formula	case	method	remark	log10 of the frequency factor for reaction of the adsorbed molecule in s⁻¹ at 400 °C	log10 k_fwd (k_fwd in s⁻¹, adsorbed reactant) at 400 °C
Cu (111), bare	reaction TaCl5 → TaCl4* + Cl* at a full inhibitor layer of aniline (bound by aniline → C6H6N* + ½ H2; 5.4 per nm²), less one molecule per cell,, 1.48 nm² supercell, gas pressure 10 Pa	transition-state theory on r²SCAN+rVV10	not checked against measurements; from a constrained structure, not a true saddle; the top may be a constrained point on the way into the layer; with estimated vibrations	12.8	-0.4